Simulation summary

BeBa2As2 (No. 58) | r²SCAN | volume: 33.1 Å^3/atom
high-pressure hexagonal lithium carbonate | HSE | magnetic moment: 0.00 μB/atom
thallium monosulfide (No. 205) | r²SCAN | magnetic moment: 0.00 μB/atom
PdAg2Br6 (No. 5) | r²SCAN | magnetic moment: 0.00 μB/atom